cleavage of the silicon–bromine bond by aqueous F⁻ on a halogen-etched silicon surface modeled as a Si(SiH$_{3}$)$_{3}$–Br cluster, 1 further explicit water, etchant at 1 mol/L, associative path
functional: ωB97M-V/SMD//B3LYP-D4
remark: this method missed its lab check; with so few waters the separated reactants lie too high, so the etchant seems too reactive
ΔE$_{elec}$ of the reactant complex vs. separated reactants: -26.1 kJ/mol
electronic energy of INT (adduct) relative to infinitely separated reactants: -128.0 kJ/mol
electronic energy ΔE of the product complex referenced to the free reactants: -131.7 kJ/mol

oxidation of the Si-Ge bond of SiH(GeH$_{3}$)$_{2}$-GeH$_{3}$, a molecular model of SiGe, by CH₃C(O)OOH with HF in aqueous solution, 3 further explicit waters, etchant at 1 mol/L, its parts already together, one-step oxidation
functional: ωB97M-V/SMD//B3LYP-D4
remark: this method missed its lab check
ΔE$_{elec}$ of the reactant complex vs. separated reactants: -33.1 kJ/mol
electronic energy of the transition state relative to the separated reactants (Si-O forms, Ge-O forms, Si-Ge breaks, O-O breaks and 2 H transfers): 69.2 kJ/mol
electronic energy ΔE of the product complex referenced to the free reactants: -454.4 kJ/mol

hydrolysis of the Si–Br bond in Si(SiH$_{3}$)$_{3}$–Br (a cluster model of halogen-etched silicon) in aqueous solution, no further explicit waters, etchant at 1 mol/L, direct path with no adduct
functional: ωB97M-V/SMD//B3LYP-D4
remark: this method missed its lab check
ΔE$_{elec}$ of the reactant complex vs. separated reactants: -15.0 kJ/mol
electronic energy ΔE of the product complex referenced to the free reactants: 21.9 kJ/mol

SiH$_{2}$(OH)-H + CH3CO3H reaction (Si–H oxidation, aqueous), 3 further explicit waters, etchant at 1 mol/L, multistep oxidation
functional: ωB97M-V/SMD//B3LYP-D4
remark: this method missed its lab check
ΔE$_{elec}$ of the reactant complex vs. separated reactants: -30.1 kJ/mol
ΔE$_{elec}$ of TS1 (Si–O formation, 2 H transfers) vs. separated reactants: 19.3 kJ/mol
electronic energy of adduct IM1 with respect to the separated reactants: 11.9 kJ/mol
electronic energy of TS2 (2 H transfers) relative to the separated reactants: 12.6 kJ/mol
electronic energy of the second intermediate (adduct) relative to the isolated reactants: -19.7 kJ/mol
electronic energy of the third transition state relative to the separated reactants (H-O forms, Si-H breaks, O-O breaks and 3 H transfers): 50.4 kJ/mol

breaking of the Si–N bond in the SiCN model compound Si(CH$_{3}$)$_{3}$-NHSiH$_{3}$ by the HO$_{2}$⁻ ion (its O–O bond remaining unbroken) under aqueous conditions, 3 further explicit waters, etchant at 1 mol/L, direct path with no adduct
functional: ωB97M-V/SMD//B3LYP-D4
remark: this method missed its lab check
ΔE$_{elec}$ of the reactant complex vs. separated reactants: -36.3 kJ/mol
ΔE(TS) from separated reactants, Si–O formation, Si–N cleavage, H transfer: 24.7 kJ/mol
electronic energy ΔE of the product complex referenced to the free reactants: -61.9 kJ/mol

HF$_{2}$⁻-mediated Si–N bond breaking in the Si(NH$_{2}$)$_{2}$(OH)-NHSiH$_{3}$ cluster model of silicon nitride in water, 1 further explicit water, etchant at 1 mol/L, associative path
functional: ωB97M-V/SMD//B3LYP-D4
remark: this method missed its lab check; with so few waters the separated reactants lie too high, so the etchant seems too reactive
ΔE$_{elec}$ of the reactant complex vs. separated reactants: -40.7 kJ/mol
ΔE$_{elec}$ of TS1 (Si-F formation) vs. separated reactants: -18.7 kJ/mol
electronic energy of adduct IM1 with respect to the separated reactants: -100.1 kJ/mol
electronic energy of the second saddle point (H transfer) relative to the separated-reactant asymptote: -4.1 kJ/mol
electronic energy of the second intermediate (adduct) relative to the isolated reactants: -14.8 kJ/mol
relative electronic energy of TS3 (H transfer, separated reactants set to zero): -10.1 kJ/mol

Si-O acid hydrolysis of Si(OH)$_{3}$-OSi(NH$_{2}$)$_{3}$ (SiON cluster model) by H$_{3}$O⁺(aq), 3 further explicit waters, etchant at 1 mol/L, associative path
functional: ωB97M-V/SMD//B3LYP-D4
remark: this method missed its lab check
ΔE$_{elec}$ of the reactant complex vs. separated reactants: -99.2 kJ/mol
ΔE$_{elec}$ of TS1 (Si–O formation, 2 H transfers) vs. separated reactants: -30.1 kJ/mol
electronic energy of INT (adduct) relative to infinitely separated reactants: -54.4 kJ/mol
ΔE$_{elec}$ of the Si–O bond-breaking transition state TS2 vs. separated reactants: -5.4 kJ/mol
electronic energy ΔE of the product complex referenced to the free reactants: -80.2 kJ/mol